DFT results

PBEsol0 gives a neutral Ga-on-Al antisite in Ga3AlNP3 in P3m1 (32-atom cell) a calculated maximum gap around the Fermi energy of 0.860 eV and a calculated electronic gap between occupied and empty levels of 0.860 eV.
HSE predicts that a neutral Al vacancy (site 1 of 2) in Ga2AlAs3 in R3 (48-atom cell) has a calculated maximum gap around the Fermi energy of 1.222 eV and a calculated electronic gap between occupied and empty levels of 0.000 eV.
MS1 predicts that Al3N2P in Cm, No. 8 has a calculated maximum gap around the Fermi energy of 0.618 eV and a calculated electronic gap between occupied and empty levels of 0.618 eV.
DSH predicts that Cs2BaThS4 in P2/m, No. 10 has a calculated maximum gap around the Fermi energy of 3.840 eV and a calculated electronic gap between occupied and empty levels of 3.840 eV.
HSE predicts that CdCN2 (cadmium cyanamide) in R-3m, No. 166 has a calculated maximum gap around the Fermi energy of 3.647 eV and a calculated electronic gap between occupied and empty levels of 3.647 eV.
r²SCAN gives a neutral vacancy on the magnesium sublattice in MgPb2S2Se in I4/mmm, No. 139 (30-atom supercell) a calculated maximum gap around the Fermi energy of 1.167 eV and a calculated electronic gap between occupied and empty levels of 0.000 eV.
HSE predicts that an antimony atom occupying a tellurium lattice site (site 1 of 2) in Li2In2STe3 in C2, No. 5 (sublattice concentration 1/12) (remark: doubtful) has a calculated maximum gap around the Fermi energy of 1.067 eV.
HSE gives P substituting for S (site 2 of 4) in MgZn7S4Se4 in Cm (1 in 8) a calculated maximum gap around the Fermi energy of 2.374 eV and a calculated electronic gap between occupied and empty levels of 0.000 eV.
DD-RSH-CAM gives Cu substituting for Zn in Zn2SiO5 in Cm (1 in 8) a calculated maximum gap around the Fermi energy of 7.019 eV, a calculated electronic gap between occupied and empty levels of 7.019 eV, a total magnetic moment per cell of 1 Bohr magnetons and a maximum atom-resolved spin moment of 0.918 Bohr magnetons.
HSE predicts that a tellurium atom occupying a gallium lattice site in rhombohedral lanthanum gallate in R-3c, No. 167 (sublattice concentration 1/6) has a calculated maximum gap around the Fermi energy of 1.072 eV, a calculated electronic gap between occupied and empty levels of 1.072 eV, a total magnetic moment per cell of 1 Bohr magnetons and a maximum atom-resolved spin moment of 0.457 Bohr magnetons. In experiments on undoped LaGaO3 (orthorhombic perovskite, Pnma), the band gap is 4.4 eV.
HSE12 predicts that LuSi2NbO8 in I-4, No. 82 has a calculated maximum gap around the Fermi energy of 4.853 eV and a calculated electronic gap between occupied and empty levels of 4.853 eV.
CAM-B3LYP predicts that a neutral S vacancy (next to 4 Cd) in Cd3ZnS2Te2 in Pmm2 (32-atom cell) has a calculated maximum gap around the Fermi energy of 4.186 eV and a calculated electronic gap between occupied and empty levels of 4.186 eV.